Computed values

## wurtzite GaN (space group P63mc), B on Ga's site next to B on Ga's site, charge +1, C1 symmetry
HSE06 at r2SCAN's lattice results
remark: further local modes may be missing
average distance to 3 neighbouring N atoms from the defect B whose closest N is nearer: 1.524 Å
average distance to 3 neighbouring N atoms from the defect B whose closest N is further away: 1.629 Å

## clean Ru(0001), band of the C-H stretch of CH bonded to two C and Ru (the higher in wavenumber of 2 such; 5 modes per cell) at the reacting site after the step RuCp2 → Ru(C5H5)* + C5H5*, supercell cross-section 1.0 nm²
r2SCAN+rVV10 results
remark: such values missed their lab check in r2SCAN+rVV10; the product may have lower forms
harmonic freq. (intensity-weighted avg.): 3237 1/cm
anharmonic frequency (Morse estimate): 3112 1/cm
ν̃_harm with H replaced by ²H: 2409 1/cm

## interstitial P in amorphous Ru₇₂B₂₈, relaxed from the largest voids, site-averaged
PBEsol on r2SCAN geometries results
remark: not checked against measurements; a learned potential made the glass; some hops end in hardly any well
solution energy at the transition state of the lowest-barrier hop (bulk P reference): 0.57 eV

## SiCl adsorbate on delta-Ni₂Si(100) indexed with b < a < c, Ni termination, precovered with Si at 15.3 nm⁻², cell cross-section 1.05 nm^2
rev-vdW-DF2 results
remark: the surface itself rearranges
net charge of the adsorbed species by Bader analysis: -0.11 e
adsorption-induced work function change: 0.17 eV
ω_max of the adsorbate (harmonic): 525 1/cm